DFT results

Task: estimate the r2SCAN+rVV10 result for the reaction O-H* + HfI4 → O-HfI3* + HI at a full inhibitor layer of bis(dimethylamino)dimethylsilane (bound by SiMe2(NMe2)2 + H* → SiC4H12N* + C2H7N; 2.1 per nm²) on amorphous SiO2 with 4.1 OH per nm² (1.45 nm² cell) (remark: not checked against measurements; one patch of a glass that a learned potential made; the slab has a lower form).
Answer: apparent activation energy relative to the separated reactants -0.05 eV, activation barrier from the adsorbed state 0.60 eV, shift of the transition-state energy by the inhibitor, inhibited less uninhibited surface, each at its best site 0.76 eV, reaction energy from the separated reactants to the adsorbed products -0.14 eV and reaction energy from the separated reactants to the separated products -0.48 eV

Q: What does DFT (r2SCAN) give for tetragonal (P42/nmc) Hf0.5Zr0.5O2 with N on 3.12% of the anion sites and compensating vacancies on 1.56% of the O sites (clamped to the polar phase's (001) plane at 0% biaxial strain, in its own lowest orientation, one quasi-random Hf16Zr16O61N2 cell) (remark: not checked against measurements; the tetragonal cell is distorted, and is tetragonal only on average)?
A: The orientationally averaged ε∞ is 4.95.

Q: What does r2SCAN+rVV10 give for CO2 on the AlN(0001) surface with 3/4 ML NH2 and 1/4 ML NH3 on the top Al atoms (adsorbed as the whole molecule, 1.00 per square nanometre) (remark: the slab has an unscreened polarization field; at best metastable, as a reacted form is lower in r2SCAN+rVV10)?
A: The shortest nonbonded O···H distance between adsorbate O and surface H is 2.49 Å and the largest change in C–O bond distance upon adsorption is 0.002 Å.

Q: What does r2SCAN+rVV10 give for a 5-atom Ag cluster on bare TaC(100) (lowest flat-lying form)?
A: The shortest Ag-Ag bond length in the cluster is 2.74 Å, the distance to the nearest surface C atom is 2.34 Å, the cluster charge by Bader (QTAIM) partitioning is -0.34 e, the Hirshfeld-partitioned net spin moment on the supported cluster is 0.0 μ_B and the cluster–substrate binding energy excluding the relaxation of the detached cluster (positive = bound) is 5.51 eV.

Task: estimate the HSE06-D3(BJ)//r2SCAN+rVV10 with a CCSD(T) cluster correction result for the reaction CH3* + H* → CH4(g) (recombinative desorption) at two bonded surface atoms (Ge-CH3 and Sn-H) on H-covered Ge(110) surface, apart from the reacting sites (surface cell area 1.36 nm²) (remark: r2SCAN+rVV10 missed its lab check on barriers; a higher saddle may lie on the way; the surface rearranged as it relaxed).
Answer: Ea 2.35 eV and activation energy of the reverse reaction starting from the adsorbed products 1.87 eV

Q: What does HSE06 ΔSCF on r2SCAN geometries give for an O atom (of a hydroxyl; neighbours Zn at 1.97 Å (which has 4 O), In at 2.14 Å (5 O); H at 0.970 Å; 0.97 Å from the defect) at interstitial H (charge +1; as a hydroxyl; nearest metals Zn at 2.5 Å, Zn at 2.5 Å, In at 2.7 Å, Ga at 2.9 Å and Zn at 3.0 Å) in amorphous indium gallium zinc oxide with an atomic ratio of In:Ga:Zn = 1:3:6 (remark: a learned potential made the glass; the structure isn't a minimum in HSE06; without the cell's charged background, about 0.2 eV higher per unit of positive charge)?
A: The ΔBE(O 1s) relative to the O mean in the defect-free film is 1.25 eV.

Task: estimate the r2SCAN on r2SCAN+rVV10 geometries result for a Cl atom (bonded to Ga, and to Al of the surface; one of 2 alike) of intact adsorbed GaCl3 on clean NiAl(110) surface (adsorbate coverage of 1.08 per nm²) (remark: at best metastable, as a reacted form is lower).
Answer: ground-state partial charge on Cl from Bader analysis -0.72 e, final-state partial charge on Cl from Bader analysis, including the charge of the core hole -0.08 e and change in adsorbate Bader electron population from the ground state to the core-hole state (overestimates electron transfer) 0.52

Task: estimate the B3LYP-D4/C-PCM result for the intermediate in the aqueous cleavage of the Ge-H bond of Ge(GeH3)2(OH)-H (a cluster model of germanium) by HF2⁻ (3 further explicit waters, etchant at 1 mol/L, associative path; at this point: adduct).
Answer: Ge–H_LG distance (LG: leaving group) 1.536 Å, Ge–F distance to the incoming group 2.233 Å and angle between the newly bound group and the leaving group at the reaction center 83 degrees

Q: What does DFT (r2SCAN) give for In,Nb-codoped polar orthorhombic ZrO2 (Pca2₁) with 3.12% In and 3.12% Nb on the cation sites (zero stress, single Zr30InNbO64 SQS, homogeneous polarization switching via Pbcm, O ions crossing the cation planes) (remark: not checked against measurements)?
A: The polarization reversal barrier is 140.9 meV per formula unit, the total energy change on polarization reversal with the dopant configuration frozen is -0.1 meV per formula unit and the ½ΔP on switching, c-axis component is 68.3 μC cm⁻².

Task: estimate the DFT (r2SCAN) result for a Zn atom (with a share of the trapped electrons; neighbours O at 1.95, 2.00 and 2.09 Å; nearest metal Zn at 2.50 Å; 1.59 Å from the defect) at an O vacancy (charge 0; the missing O was bonded to 1 In, 1 Ga and 2 Zn; nearest metals Zn at 1.6 Å, Ga at 1.8 Å, Zn at 1.8 Å, In at 2.9 Å and Zn at 3.4 Å) in amorphous indium gallium zinc oxide with an atomic ratio of In:Ga:Zn = 2:1:2 (remark: such values missed their lab check; a learned potential made the glass).
Answer: ⁶⁷Zn NMR quadrupolar coupling parameter C_Q 14.9 MHz and ηQ 0.45

Task: estimate the harmonic transition-state theory on RPBE//rev-vdW-DF2 result for the reaction acac* → CH3C(O)CHC(CH2)O* + H* on Al/Co-terminated CoAl(110) (acac: acetylacetonate).
Answer: log10 of the rate constant of the forward reaction in s⁻¹ at 200 °C 6.2, log10 of the rate constant of the forward reaction in s⁻¹ at 300 °C 7.4, log10 of the rate constant of the forward reaction in s⁻¹ at 400 °C 8.2 and log10 of the reverse rate constant in s⁻¹ at 300 °C, per site at unit coverages 4.3

Task: estimate the optB88-vdW//rev-vdW-DF2 result for the reaction AlBr2* → AlBr* + Br* on Al-terminated Al3Ti(110) (remark: the same calculation in rev-vdW-DF2 missed its lab check).
Answer: activation energy from the adsorbed reactant 0.32 eV

Q: What does BEEF-vdW on rev-vdW-DF2 geometries give for an ordered monolayer of the thiol C4H10S (R-SH → RS* + H*, R = butyl, H* on a surface anion) on bare rutile TiO2(110) (remark: this kind of calculation missed its lab check; sensitive to the slab's thickness; at one density or more, not every molecule is bonded to the surface; at one density or more, protons moved, so the layer isn't quite the equation's product)?
A: The grafting density σ with minimum energy per molecule (σ = 2.61, 3.49 or 5.23) is 3.49 molecules/nm².

Q: What does r2SCAN+rVV10 give for normal In-O bond near the interface of a-Al2O3 on a-In3GaZn2O8 (3.3 Å into the amorphous In3GaZn2O8 from interface 2, total charge 0, reaction: In-O + H2 → In-H + H-O) (remark: one path at one site in one model; the bonds that change differ from those named; an end point may not be fully relaxed; not checked against measurements)?
A: The energy of the initial state with respect to the neutral site plus free H2 is 0.36 eV.

Q: What does DD-RSH-CAM give for an As interstitial (As_i) in α-Ga2O3 (remark: a lower state may be missing; the guest may have taken a host atom's site; an unsure finite-size correction; the host's gap may be too wide; this method missed its lab check)?
A: The (+3/+5) transition level above the valence band is 3.09 eV and the (+3/+5) transition level below the conduction band is 2.81 eV.

Q: What does r2SCAN+rVV10 give for a single Cu adatom on Ru(0001) with Sb in a quarter of its top layer (remark: not checked against measurements; the slab's magnetism may be an artefact; the added element's arrangement is assumed)?
A: The lowest hopping diffusion barrier is 0.571 eV and the exchange diffusion barrier with a surface atom is 0.908 eV.